{"compound": "inward diffusion of O at the Si-terminated IrSi(011) surface", "system": "axes b < a < c, the most weakly bound atom of an adsorbed layer of 5.1 O atoms/nm² (4 per cell), with the others left on the surface, from its most stable site on the surface to that up to 2.15 Å deep", "method": "BEEF-vdW + harmonic transition-state theory on rescaled rev-vdW-DF2 geometries and vibrations", "remark": "not checked against measurements; the layer reconstructs the surface, and other reconstructions may be lower; metastable, as a structure with a displaced host atom lies lower; a whole plane shifted sideways, so it may depend on the slab's size; rough, as the saddle is mainly a motion of other atoms; the saddle leads to a state with another adatom moved", "log10 of the rate constant in s⁻¹ (200 °C)": -0.4, "log10 of the rate constant in s⁻¹ (300 °C)": 1.9, "log10 of the rate constant in s⁻¹ (400 °C)": 3.6}
{"compound": "a-ZrO2", "system": "reaction Zr-O + H2S → Zr-SH + H-O of one molecule with one Zr-O bond, single typical site: bond length 2.04 Å, Zr under attack with 6 O neighbors, departing O with 3 Zr neighbors and angles to the bond of 106° and 142°", "method": "transition-state theory on r2SCAN+rVV10", "remark": "not checked against measurements; a learned potential made the glass; other bonds change too; may be several orders of magnitude too high; the search is unsure in glasses with a metal; the attacked bond doesn't fully break; no tunnelling or back reaction", "log10 of the rate constant in s⁻¹ (once the molecule is beside the bond, 25 °C)": 2.7, "log10 of the rate per bond in s⁻¹ (in equilibrium with the gas at 1 bar, 25 °C)": -45.1}
{"compound": "O diffusion into the Ru(10-11) surface", "system": "15.1 oxygen adatoms per square nanometer (10 per cell), all left on the surface but the most weakly bound, which moves from its best buried site no deeper than 2.15 Å to its best site 2.15 to 4.3 Å deep", "method": "RPBE + harmonic transition-state theory on rescaled rev-vdW-DF2 geometries and vibrations", "remark": "not checked against measurements", "log10 of the rate constant in s⁻¹ (200 °C)": -9.6, "log10 of the rate constant in s⁻¹ (300 °C)": -5.6, "log10 of the rate constant in s⁻¹ (400 °C)": -2.8}
{"compound": "inward diffusion of B at the ferromagnetic Ni(111) surface", "system": "2.1 B atoms/nm², from its most stable site on the surface to that up to 2.15 Å deep", "method": "r2SCAN+rVV10 + harmonic transition-state theory on rescaled rev-vdW-DF2 geometries and vibrations", "remark": "not checked against measurements", "log10 of the rate constant in s⁻¹ (200 °C)": 1.0, "log10 of the rate constant in s⁻¹ (300 °C)": 3.1, "log10 of the rate constant in s⁻¹ (400 °C)": 4.6}
{"compound": "subsurface S migration toward the (100) surface of Rh", "system": "1.7 S/nm², subsurface (2.15–4.3 Å) → surface, most stable sites", "method": "RPBE + harmonic transition-state theory on rescaled rev-vdW-DF2 geometries and vibrations", "remark": "not checked against measurements; the saddle leads to a state with a displaced host atom", "log10 of the rate constant in s⁻¹ (200 °C)": 10.0, "log10 of the rate constant in s⁻¹ (300 °C)": 10.6, "log10 of the rate constant in s⁻¹ (400 °C)": 11.0}
{"compound": "a-WO3", "system": "reaction W-O + H2S → W-SH + H-O of one molecule with one W-O bond, one bond chosen as representative, 1.81 Å long, coordination 4 O at the attacked W and 2 W at the leaving O, angle at that O 124°", "method": "transition-state theory on r2SCAN+rVV10", "remark": "not checked against measurements; a learned potential made the glass; its cells are open ones, with large voids; the search is unsure in glasses with a metal; the attacked bond doesn't fully break; no tunnelling or back reaction", "log10 of the rate constant in s⁻¹ (once the molecule is beside the bond, 400 °C)": 4.1, "log10 of the rate per bond in s⁻¹ (in equilibrium with the gas at 1 bar, 400 °C)": -0.5, "log10 of the rate constant in s⁻¹ (once the molecule is beside the bond, 900 °C)": 7.7, "log10 of the rate per bond in s⁻¹ (in equilibrium with the gas at 1 bar, 900 °C)": 1.9}